compound	space group	system	method	remark	result
a Si vacancy near the interface of pseudomorphic Si0.5Ge0.5 on Si(001)	-	0.7 Å into the Si from interface 1, at a site bonded to 1 Ge + 3 Si	hybrid DFT (HSE06)	one site in one model; this method missed its lab check	isotropic Si-29 hyperfine coupling of the atom with the most spin (charge state +1) -299.2 MHz
Hf0.5Zr0.5O2:La,Al (P21/c monoclinic), La on 6.25% and Al on 6.25% of cation sites, compensating vacancies on 3.12% of O sites	-	cell and ions relaxed to zero stress, single Hf14Zr14La2Al2O62 SQS cell	r2SCAN+rVV10	-	mean Born effective charge of La 4.23 e; mean Born effective charge of Hf 5.10 e; mean Born effective charge of Zr 5.20 e; mean Born effective charge of Al 3.32 e; mean Born effective charge of O -2.57 e
LuB2C	Pbam	r2SCAN structure, axes c < a < b	PBEsol + Boltzmann transport with a constant relaxation time	the same calculation in r2SCAN missed its lab check on Hall coefficients for a constant mean free path; so anisotropic that a polycrystal's value can lie far from the mean	ordinary weak-field Hall coefficient at 295 K (negative if electron-like) (field along a) 0.184 ×10⁻¹⁰ m³/C; ordinary weak-field Hall coefficient at 295 K (negative if electron-like) (field along b) 2.31 ×10⁻¹⁰ m³/C; ordinary weak-field Hall coefficient at 295 K (negative if electron-like) (field along c) 4.30 ×10⁻¹⁰ m³/C; ordinary weak-field Hall coefficient at 295 K (negative if electron-like) (averaged over directions) 2.27 ×10⁻¹⁰ m³/C
the aqueous cleavage of the Si-O bond of Si(OH)2F-OH by H3PO4	-	3 further explicit waters, etchant at 1 mol/L, associative path	LC-ωPBE-D3(BJ)/SMD//B3LYP-D4	this method missed its lab check; the change with temperature is unreliable	log10 of the Eyring rate per bond in s⁻¹ (80 °C, 1 mol/L of etchant) 4.3; log10 of the Eyring rate per bond in s⁻¹ (160 °C, 1 mol/L of etchant) 4.0